DFT results

Zn₄O(AsO₄)₂ [P2₁/c], substitutional chlorine impurity at the oxygen site (Cl_O), crystallographic site 4e at (0.49, 0.17, 0.01), synthesis conditions most favoring the defect by r²SCAN with HSE06 band edges → defect formation energy ΔHD,q (q = +1, EF = EV) -2.02 eV, defect formation energy ΔHD,q (q = -1, EF = EV) 4.98 eV
CaMgSe₂ [R3̄m], substitutional fluorine impurity at the selenium site (F_Se) by HSE06 (remark: further charges may be stable) → transition level ε(+1/−1) measured from the VBM 3.07 eV, transition level ε(+1/−1) measured down from the CBM 0.29 eV
Sc₂AsSe [R3̄m] by r2SCAN → V/N 21 Å³/atom
SrAl₂GeO₆ [C2/c], oxygen vacancy defect (Vac_O), 8f (0.14, 0.21, 0.7), growth conditions giving the lowest defect formation energy by r²SCAN with HSE06 band edges (remark: further charges may be stable) → defect formation energy ΔHD,q (q = +2, EF = EV) -4.29 eV, defect formation energy ΔHD,q (q = +1, EF = EV) -0.53 eV, defect formation energy ΔHD,q (q = 0, EF = EV) 1.63 eV